r2SCAN molecular dynamics predicts that the recoil ejection of HCl from the surface of α-quartz SiO2(0001) with 9.7 geminal silanols per nm², then modified (added HCl: 4.2 per nm²) (kick along the outward normal to the group HCl as a whole, which has no covalent bonds to the surface and whose H lies 0.93 Å below the highest atom, 1.44 nm² cell at 0 K, one trajectory after a recoil of 0.381 eV) (remark: may be off, as the trajectory didn't conserve energy well) has a greatest force pulling the HCl back of 0.10 eV/Å, a rise of the HCl at the greatest force of 1.34 Å, an angle of its flight from the normal (as the HCl comes clear) of 31 degrees, a kinetic energy of its lateral motion (as the HCl comes clear) of 0.02 eV, a kinetic energy of its rotation and vibration (as the HCl comes clear) of 0.00 eV and a kinetic energy of the slab (as the HCl comes clear) of 0.03 eV.